We ran r2SCAN on an O atom (bonded to 2 In and 2 Zn; 3.77 Å from the defect) at an O vacancy holding one H (charge +1; as H on metal; the missing O was bonded to 2 In, 1 Ga and 1 Zn; nearest metals Zn at 2.1 Å, Ga at 2.2 Å, In at 2.6 Å, In at 2.7 Å and Ga at 3.3 Å) in amorphous InGaZnO4 of low density (4.75 g/cm³) (remark: such values missed their lab check; a learned potential made the glass) and found that its ¹⁷O NMR quadrupolar coupling parameter C_Q is 2.83 MHz and its EFG asymmetry parameter η is 0.39.